Calculated properties

An O atom (in C9H21O3Ti; bonded to C and Ti, and to Zn of the surface; one of 2 alike) of the adsorbed product of the step Ti(OiPr)4 → Ti(OiPr)3* + OiPr* on clean (10-10) surface of wurtzite ZnO (coverage 0.75 per nm²) was studied in r2SCAN+rVV10 (remark: the product may have lower forms), where its bond length O-C equals 1.44 Å, its bond length O-Ti equals 1.96 Å, its bond length O-Zn (to the surface) equals 2.07 Å and its height above the adsorbate-free surface's top heavy atom equals 1.7 Å.